Calculated properties

Crystal	Case	Method	Remark	Bond length d(O-In) [Å]	Substrate–adsorbate bond distance d(O–Sn) [Å]	H···A contact length of the accepted hydrogen bond (D = O) [Å]
hydroxylated bixbyite In₂O₃(111) surface with 3.4 bridging OH groups per nm²	surface O atom (bonded to In, and to Sn of the adsorbate; accepting an H bond from O; 0.7 Å above the adsorbate-free surface's top heavy atom) beside the adsorbed product of the step O-Sn(NMe2)3* + H2O → O-Sn(NMe2)2(OH)* + HNMe2 (earlier: Sn(NMe2)4 binds at O-H and loses NMe2 as HNMe2), surface coverage 0.56 nm⁻²	r²SCAN+rVV10	the product may have lower forms	2.08	1.96	1.80